Relaxed structures from a DFT study of these cases, among others:
- an antiparallel bilayer of MoGe2N4 in AbBcBbA BaAcAaB stacking; sites lettered from the bottom, anions in capitals
- an antiparallel bilayer of MoGe2N4 in AbBcBbA CbBaBbC stacking; sites lettered from the bottom, anions in capitals
- an antiparallel bilayer of MoGe2N4 midway between AbBcBbA BaAcAaB and AbBcBbA CbBaBbC stacking; sites lettered from the bottom, anions in capitals
- an antiparallel bilayer of MoGe2N4 in AbBcBbA AcCbCcA stacking; sites lettered from the bottom, anions in capitals
- an antiparallel bilayer of MoGe2N4 sliding from AbBcBbA BaAcAaB to AbBcBbA CbBaBbC stacking; sites lettered from the bottom, anions in capitals
- an antiparallel bilayer of MoGe2N4 with its upper layer shifted 1/6 of the cell's long diagonal from AbBcBbA AcCbCcA stacking; sites lettered from the bottom, anions in capitals
- an antiparallel bilayer of MoGe2N4 with its upper layer shifted 5/12 of the cell's long diagonal from AbBcBbA AcCbCcA stacking; sites lettered from the bottom, anions in capitals
- an antiparallel bilayer of MoGe2N4 with its upper layer shifted 7/12 of the cell's long diagonal from AbBcBbA AcCbCcA stacking; sites lettered from the bottom, anions in capitals

They can include metastable forms, forms that only their symmetry keeps from distorting, and reference structures, such as a clean host or a free molecule. Many lattices were held, and may come from another functional.

A free-standing sheet (4 Ge, 2 Mo and 8 N atoms), relaxed in r2SCAN+rVV10:
14
Lattice="2.5949 -1.4982 0 2.5949 1.4982 0 0 0 32" pbc="T T F"
N 0 0 6.968
Ge 1.73 0 7.565
N 1.73 0 9.419
Mo 3.46 0 10.632
N 1.73 0 11.845
Ge 1.73 0 13.699
N 0 0 14.294
N 0 0 17.706
Ge 3.46 0 18.301
N 3.46 0 20.155
Mo 1.73 0 21.368
N 3.46 0 22.581
Ge 3.46 0 24.435
N 0 0 25.032

A free-standing sheet (4 Ge, 2 Mo and 8 N atoms), relaxed in r2SCAN+rVV10 with the layers' lateral shift held:
14
Lattice="2.5949 -1.4982 0 2.5949 1.4982 0 0 0 32" pbc="T T F"
N 0.023 0 7.122
Ge 1.753 0 7.719
N 1.739 0 9.574
Mo 3.465 0 10.787
N 1.731 0 11.999
Ge 1.7 0 13.853
N 5.158 0 14.448
N 0.897 0 17.552
Ge 4.355 0 18.147
N 4.324 0 20.001
Mo 2.59 0 21.213
N 4.316 0 22.426
Ge 4.301 0 24.281
N 0.842 0 24.878

A free-standing sheet (4 Ge, 2 Mo and 8 N atoms), relaxed in r2SCAN+rVV10:
14
Lattice="2.5949 -1.4982 0 2.5949 1.4982 0 0 0 32" pbc="T T F"
N 0 0 7.299
Ge 1.73 0 7.897
N 1.73 0 9.751
Mo 3.46 0 10.964
N 1.73 0 12.177
Ge 1.73 0 14.031
N 0 0 14.621
N 1.73 0 17.379
Ge 0 0 17.969
N 0 0 19.823
Mo 3.46 0 21.036
N 0 0 22.249
Ge 0 0 24.103
N 1.73 0 24.701

A free-standing sheet (4 Ge, 2 Mo and 8 N atoms), relaxed in r2SCAN+rVV10 with the layers' lateral shift held:
14
Lattice="2.5949 -1.4982 0 2.5949 1.4982 0 0 0 32" pbc="T T F"
N 5.171 0 7.265
Ge 1.711 0 7.862
N 1.724 0 9.717
Mo 3.456 0 10.93
N 1.73 0 12.142
Ge 1.754 0 13.996
N 0.024 0 14.588
N 2.138 0 17.412
Ge 0.409 0 18.004
N 0.433 0 19.858
Mo 3.896 0 21.07
N 0.439 0 22.283
Ge 0.452 0 24.138
N 2.181 0 24.735

A free-standing sheet (4 Ge, 2 Mo and 8 N atoms), relaxed in r2SCAN+rVV10 with the layers' lateral shift held:
14
Lattice="2.5949 -1.4982 0 2.5949 1.4982 0 0 0 32" pbc="T T F"
N 5.176 0 7.199
Ge 1.716 0 7.796
N 1.725 0 9.651
Mo 3.457 0 10.864
N 1.73 0 12.077
Ge 1.747 0 13.931
N 0.017 0 14.525
N 2.578 0 17.475
Ge 0.847 0 18.069
N 0.865 0 19.923
Mo 4.327 0 21.136
N 0.87 0 22.349
Ge 0.879 0 24.204
N 2.608 0 24.801

A free-standing sheet (4 Ge, 2 Mo and 8 N atoms), relaxed in r2SCAN+rVV10 with the layers' lateral shift held:
14
Lattice="2.5949 -1.4982 0 2.5949 1.4982 0 0 0 32" pbc="T T F"
N 5.188 0 7.185
Ge 1.729 0 7.782
N 1.729 0 9.636
Mo 3.459 0 10.849
N 1.73 0 12.062
Ge 1.732 0 13.916
N 0.002 0 14.511
N 3.026 0 17.489
Ge 1.295 0 18.084
N 1.298 0 19.938
Mo 4.758 0 21.151
N 1.298 0 22.364
Ge 1.299 0 24.218
N 3.029 0 24.815

A free-standing sheet (4 Ge, 2 Mo and 8 N atoms), relaxed in r2SCAN+rVV10:
14
Lattice="2.5949 -1.4982 0 2.5949 1.4982 0 0 0 32" pbc="T T F"
N 0 0 7.193
Ge 1.73 0 7.79
N 1.73 0 9.644
Mo 3.46 0 10.857
N 1.73 0 12.07
Ge 1.73 0 13.924
N 0 0 14.52
N 3.46 0 17.48
Ge 1.73 0 18.076
N 1.73 0 19.93
Mo 0 0 21.143
N 1.73 0 22.356
Ge 1.73 0 24.21
N 3.46 0 24.807

A free-standing sheet (4 Ge, 2 Mo and 8 N atoms), relaxed in r2SCAN+rVV10 with the layers' lateral shift held:
14
Lattice="2.5949 -1.4982 0 2.5949 1.4982 0 0 0 32" pbc="T T F"
N 5.174 0 7.086
Ge 1.714 0 7.683
N 1.725 0 9.538
Mo 3.457 0 10.75
N 1.73 0 11.963
Ge 1.749 0 13.817
N 0.02 0 14.413
N 4.304 0 17.587
Ge 2.576 0 18.183
N 2.594 0 20.037
Mo 0.867 0 21.25
N 2.6 0 22.462
Ge 2.611 0 24.317
N 4.341 0 24.914

A free-standing sheet (4 Ge, 2 Mo and 8 N atoms), relaxed in rev-vdW-DF2:
14
Lattice="2.6067 -1.505 0 2.6067 1.505 0 0 0 32" pbc="T T F"
N 0 0 6.897
Ge 1.738 0 7.507
N 1.738 0 9.376
Mo 3.476 0 10.587
N 1.738 0 11.799
Ge 1.738 0 13.667
N 0 0 14.278
N 0 0 17.722
Ge 3.476 0 18.333
N 3.476 0 20.201
Mo 1.738 0 21.413
N 3.476 0 22.624
Ge 3.476 0 24.493
N 0 0 25.103

A free-standing sheet (4 Ge, 2 Mo and 8 N atoms), relaxed in rev-vdW-DF2 with the layers' lateral shift held:
14
Lattice="2.6067 -1.505 0 2.6067 1.505 0 0 0 32" pbc="T T F"
N 0.016 0 7.039
Ge 1.754 0 7.65
N 1.744 0 9.519
Mo 3.48 0 10.73
N 1.739 0 11.941
Ge 1.716 0 13.81
N 5.191 0 14.42
N 0.892 0 17.58
Ge 4.366 0 18.19
N 4.343 0 20.059
Mo 2.602 0 21.27
N 4.338 0 22.481
Ge 4.329 0 24.35
N 0.853 0 24.961

A free-standing sheet (4 Ge, 2 Mo and 8 N atoms), relaxed in rev-vdW-DF2:
14
Lattice="2.6067 -1.505 0 2.6067 1.505 0 0 0 32" pbc="T T F"
N 0 0 7.223
Ge 1.738 0 7.834
N 1.738 0 9.702
Mo 3.476 0 10.914
N 1.738 0 12.125
Ge 1.738 0 13.993
N 0 0 14.6
N 1.738 0 17.4
Ge 0 0 18.007
N 0 0 19.875
Mo 3.476 0 21.086
N 0 0 22.298
Ge 0 0 24.166
N 1.738 0 24.777

A free-standing sheet (4 Ge, 2 Mo and 8 N atoms), relaxed in rev-vdW-DF2 with the layers' lateral shift held:
14
Lattice="2.6067 -1.505 0 2.6067 1.505 0 0 0 32" pbc="T T F"
N 5.201 0 7.186
Ge 1.726 0 7.796
N 1.733 0 9.665
Mo 3.472 0 10.876
N 1.737 0 12.088
Ge 1.755 0 13.956
N 0.017 0 14.564
N 2.155 0 17.436
Ge 0.418 0 18.044
N 0.436 0 19.912
Mo 3.914 0 21.124
N 0.44 0 22.335
Ge 0.447 0 24.204
N 2.184 0 24.814

A free-standing sheet (4 Ge, 2 Mo and 8 N atoms), relaxed in rev-vdW-DF2 with the layers' lateral shift held:
14
Lattice="2.6067 -1.505 0 2.6067 1.505 0 0 0 32" pbc="T T F"
N 5.206 0 7.121
Ge 1.731 0 7.731
N 1.735 0 9.6
Mo 3.473 0 10.812
N 1.737 0 12.023
Ge 1.749 0 13.891
N 0.01 0 14.501
N 2.596 0 17.499
Ge 0.858 0 18.109
N 0.87 0 19.977
Mo 4.347 0 21.188
N 0.872 0 22.4
Ge 0.876 0 24.269
N 2.614 0 24.879

A free-standing sheet (4 Ge, 2 Mo and 8 N atoms), relaxed in rev-vdW-DF2 with the layers' lateral shift held:
14
Lattice="2.6067 -1.505 0 2.6067 1.505 0 0 0 32" pbc="T T F"
N 0 0 7.108
Ge 1.737 0 7.719
N 1.737 0 9.587
Mo 3.475 0 10.799
N 1.737 0 12.01
Ge 1.739 0 13.878
N 0.001 0 14.489
N 3.04 0 17.511
Ge 1.302 0 18.122
N 1.304 0 19.99
Mo 4.779 0 21.201
N 1.304 0 22.413
Ge 1.304 0 24.281
N 3.042 0 24.892

A free-standing sheet (4 Ge, 2 Mo and 8 N atoms), relaxed in rev-vdW-DF2:
14
Lattice="2.6067 -1.505 0 2.6067 1.505 0 0 0 32" pbc="T T F"
N 0 0 7.115
Ge 1.738 0 7.725
N 1.738 0 9.594
Mo 3.476 0 10.805
N 1.738 0 12.016
Ge 1.738 0 13.885
N 0 0 14.496
N 3.476 0 17.504
Ge 1.738 0 18.115
N 1.738 0 19.984
Mo 0 0 21.195
N 1.738 0 22.406
Ge 1.738 0 24.275
N 3.476 0 24.885

A free-standing sheet (4 Ge, 2 Mo and 8 N atoms), relaxed in rev-vdW-DF2 with the layers' lateral shift held:
14
Lattice="2.6067 -1.505 0 2.6067 1.505 0 0 0 32" pbc="T T F"
N 5.205 0 7.011
Ge 1.729 0 7.621
N 1.734 0 9.49
Mo 3.473 0 10.701
N 1.737 0 11.912
Ge 1.749 0 13.781
N 0.013 0 14.391
N 4.332 0 17.609
Ge 2.595 0 18.219
N 2.607 0 20.088
Mo 0.871 0 21.299
N 2.61 0 22.51
Ge 2.616 0 24.379
N 4.353 0 24.989

A free-standing sheet (4 Ge, 2 Mo and 8 N atoms), relaxed in optB86b-vdW:
14
Lattice="2.6042 -1.5035 0 2.6042 1.5035 0 0 0 32" pbc="T T F"
N 0 0 6.911
Ge 1.736 0 7.524
N 1.736 0 9.392
Mo 3.472 0 10.604
N 1.736 0 11.815
Ge 1.736 0 13.682
N 0 0 14.296
N 0 0 17.704
Ge 3.472 0 18.318
N 3.472 0 20.185
Mo 1.736 0 21.396
N 3.472 0 22.608
Ge 3.472 0 24.476
N 0 0 25.089

A free-standing sheet (4 Ge, 2 Mo and 8 N atoms), relaxed in optB86b-vdW with the layers' lateral shift held:
14
Lattice="2.6042 -1.5035 0 2.6042 1.5035 0 0 0 32" pbc="T T F"
N 0.017 0 7.051
Ge 1.753 0 7.664
N 1.743 0 9.531
Mo 3.477 0 10.743
N 1.738 0 11.955
Ge 1.713 0 13.822
N 5.184 0 14.434
N 0.893 0 17.566
Ge 4.363 0 18.178
N 4.339 0 20.045
Mo 2.599 0 21.257
N 4.333 0 22.469
Ge 4.323 0 24.336
N 0.851 0 24.949

A free-standing sheet (4 Ge, 2 Mo and 8 N atoms), relaxed in optB86b-vdW:
14
Lattice="2.6042 -1.5035 0 2.6042 1.5035 0 0 0 32" pbc="T T F"
N 0 0 7.233
Ge 1.736 0 7.846
N 1.736 0 9.713
Mo 3.472 0 10.925
N 1.736 0 12.137
Ge 1.736 0 14.003
N 0 0 14.612
N 1.736 0 17.388
Ge 0 0 17.997
N 0 0 19.863
Mo 3.472 0 21.075
N 0 0 22.287
Ge 0 0 24.154
N 1.736 0 24.767

A free-standing sheet (4 Ge, 2 Mo and 8 N atoms), relaxed in optB86b-vdW with the layers' lateral shift held:
14
Lattice="2.6042 -1.5035 0 2.6042 1.5035 0 0 0 32" pbc="T T F"
N 5.196 0 7.192
Ge 1.724 0 7.805
N 1.731 0 9.673
Mo 3.469 0 10.884
N 1.735 0 12.096
Ge 1.754 0 13.963
N 0.018 0 14.573
N 2.152 0 17.427
Ge 0.417 0 18.037
N 0.435 0 19.904
Mo 3.91 0 21.116
N 0.439 0 22.327
Ge 0.446 0 24.195
N 2.183 0 24.808

A free-standing sheet (4 Ge, 2 Mo and 8 N atoms), relaxed in optB86b-vdW with the layers' lateral shift held:
14
Lattice="2.6042 -1.5035 0 2.6042 1.5035 0 0 0 32" pbc="T T F"
N 5.201 0 7.13
Ge 1.728 0 7.743
N 1.733 0 9.611
Mo 3.47 0 10.823
N 1.735 0 12.035
Ge 1.748 0 13.901
N 0.011 0 14.514
N 2.593 0 17.486
Ge 0.857 0 18.099
N 0.869 0 19.965
Mo 4.343 0 21.177
N 0.872 0 22.389
Ge 0.876 0 24.257
N 2.612 0 24.87

A free-standing sheet (4 Ge, 2 Mo and 8 N atoms), relaxed in optB86b-vdW with the layers' lateral shift held:
14
Lattice="2.6042 -1.5035 0 2.6042 1.5035 0 0 0 32" pbc="T T F"
N 0 0 7.114
Ge 1.736 0 7.727
N 1.736 0 9.594
Mo 3.472 0 10.806
N 1.736 0 12.018
Ge 1.737 0 13.885
N 0 0 14.499
N 3.038 0 17.501
Ge 1.301 0 18.115
N 1.302 0 19.982
Mo 4.775 0 21.194
N 1.302 0 22.406
Ge 1.302 0 24.273
N 3.038 0 24.886

A free-standing sheet (4 Ge, 2 Mo and 8 N atoms), relaxed in optB86b-vdW:
14
Lattice="2.6042 -1.5035 0 2.6042 1.5035 0 0 0 32" pbc="T T F"
N 0 0 7.123
Ge 1.736 0 7.736
N 1.736 0 9.603
Mo 3.472 0 10.815
N 1.736 0 12.027
Ge 1.736 0 13.894
N 0 0 14.508
N 3.472 0 17.492
Ge 1.736 0 18.106
N 1.736 0 19.973
Mo 0 0 21.185
N 1.736 0 22.397
Ge 1.736 0 24.264
N 3.472 0 24.877

A free-standing sheet (4 Ge, 2 Mo and 8 N atoms), relaxed in optB86b-vdW with the layers' lateral shift held:
14
Lattice="2.6042 -1.5035 0 2.6042 1.5035 0 0 0 32" pbc="T T F"
N 5.199 0 7.019
Ge 1.727 0 7.632
N 1.732 0 9.499
Mo 3.47 0 10.711
N 1.736 0 11.923
Ge 1.748 0 13.789
N 0.014 0 14.403
N 4.327 0 17.597
Ge 2.592 0 18.211
N 2.605 0 20.077
Mo 0.87 0 21.289
N 2.608 0 22.501
Ge 2.614 0 24.368
N 4.35 0 24.981

A free-standing sheet (4 Ge, 2 Mo and 8 N atoms), relaxed in LDA:
14
Lattice="2.5797 -1.4894 0 2.5797 1.4894 0 0 0 32" pbc="T T F"
N 0 0 6.941
Ge 1.72 0 7.535
N 1.72 0 9.384
Mo 3.44 0 10.582
N 1.72 0 11.779
Ge 1.72 0 13.628
N 0 0 14.222
N 0 0 17.778
Ge 3.44 0 18.372
N 3.44 0 20.221
Mo 1.72 0 21.418
N 3.44 0 22.616
Ge 3.44 0 24.465
N 0 0 25.059

A free-standing sheet (4 Ge, 2 Mo and 8 N atoms), relaxed in LDA with the layers' lateral shift held:
14
Lattice="2.5797 -1.4894 0 2.5797 1.4894 0 0 0 32" pbc="T T F"
N 0.013 0 7.126
Ge 1.733 0 7.72
N 1.725 0 9.568
Mo 3.443 0 10.766
N 1.721 0 11.963
Ge 1.703 0 13.812
N 5.141 0 14.405
N 0.878 0 17.595
Ge 4.317 0 18.188
N 4.298 0 20.037
Mo 2.576 0 21.234
N 4.294 0 22.432
Ge 4.287 0 24.28
N 0.847 0 24.874

A free-standing sheet (4 Ge, 2 Mo and 8 N atoms), relaxed in LDA:
14
Lattice="2.5797 -1.4894 0 2.5797 1.4894 0 0 0 32" pbc="T T F"
N 0 0 7.362
Ge 1.72 0 7.956
N 1.72 0 9.805
Mo 3.44 0 11.002
N 1.72 0 12.2
Ge 1.72 0 14.048
N 0 0 14.637
N 1.72 0 17.363
Ge 0 0 17.952
N 0 0 19.8
Mo 3.44 0 20.998
N 0 0 22.195
Ge 0 0 24.044
N 1.72 0 24.638

A free-standing sheet (4 Ge, 2 Mo and 8 N atoms), relaxed in LDA with the layers' lateral shift held:
14
Lattice="2.5797 -1.4894 0 2.5797 1.4894 0 0 0 32" pbc="T T F"
N 5.146 0 7.314
Ge 1.706 0 7.908
N 1.714 0 9.757
Mo 3.436 0 10.954
N 1.718 0 12.152
Ge 1.739 0 14
N 0.019 0 14.591
N 2.13 0 17.409
Ge 0.411 0 18
N 0.431 0 19.848
Mo 3.873 0 21.046
N 0.436 0 22.243
Ge 0.444 0 24.092
N 2.163 0 24.686

A free-standing sheet (4 Ge, 2 Mo and 8 N atoms), relaxed in LDA with the layers' lateral shift held:
14
Lattice="2.5797 -1.4894 0 2.5797 1.4894 0 0 0 32" pbc="T T F"
N 5.151 0 7.234
Ge 1.711 0 7.828
N 1.716 0 9.677
Mo 3.437 0 10.874
N 1.719 0 12.072
Ge 1.732 0 13.92
N 0.012 0 14.513
N 2.568 0 17.487
Ge 0.848 0 18.08
N 0.861 0 19.928
Mo 4.302 0 21.126
N 0.864 0 22.323
Ge 0.868 0 24.172
N 2.588 0 24.766

A free-standing sheet (4 Ge, 2 Mo and 8 N atoms), relaxed in LDA with the layers' lateral shift held:
14
Lattice="2.5797 -1.4894 0 2.5797 1.4894 0 0 0 32" pbc="T T F"
N 5.158 0 7.203
Ge 1.718 0 7.797
N 1.719 0 9.645
Mo 3.439 0 10.843
N 1.719 0 12.04
Ge 1.722 0 13.889
N 0.002 0 14.483
N 3.008 0 17.517
Ge 1.287 0 18.111
N 1.29 0 19.96
Mo 4.73 0 21.157
N 1.291 0 22.355
Ge 1.291 0 24.203
N 3.011 0 24.797

A free-standing sheet (4 Ge, 2 Mo and 8 N atoms), relaxed in LDA:
14
Lattice="2.5797 -1.4894 0 2.5797 1.4894 0 0 0 32" pbc="T T F"
N 0 0 7.208
Ge 1.72 0 7.802
N 1.72 0 9.651
Mo 3.44 0 10.848
N 1.72 0 12.046
Ge 1.72 0 13.894
N 0 0 14.489
N 3.44 0 17.511
Ge 1.72 0 18.106
N 1.72 0 19.954
Mo 0 0 21.152
N 1.72 0 22.349
Ge 1.72 0 24.198
N 3.44 0 24.792

A free-standing sheet (4 Ge, 2 Mo and 8 N atoms), relaxed in LDA with the layers' lateral shift held:
14
Lattice="2.5797 -1.4894 0 2.5797 1.4894 0 0 0 32" pbc="T T F"
N 5.154 0 7.076
Ge 1.714 0 7.67
N 1.718 0 9.519
Mo 3.438 0 10.716
N 1.72 0 11.914
Ge 1.727 0 13.762
N 0.008 0 14.356
N 4.291 0 17.644
Ge 2.572 0 18.238
N 2.58 0 20.086
Mo 0.861 0 21.284
N 2.582 0 22.481
Ge 2.586 0 24.33
N 4.305 0 24.924

A free-standing sheet (4 Ge, 2 Mo and 8 N atoms), relaxed in r2SCAN+rVV10 with the layers' lateral shift held:
14
Lattice="2.5949 -1.4982 0 2.5949 1.4982 0 0 0 32" pbc="T T F"
N 2.585 1.479 7.17
Ge 1.72 -0.019 7.768
N 1.726 -0.007 9.622
Mo 3.458 -0.004 10.835
N 1.73 -0.001 12.048
Ge 1.743 0.024 13.901
N 2.608 -1.473 14.496
N 2.582 0.349 17.504
Ge 0.852 0.351 18.099
N 0.865 0.375 19.952
Mo 4.327 0.379 21.165
N 0.869 0.381 22.378
Ge 0.875 0.394 24.232
N 2.605 0.394 24.83
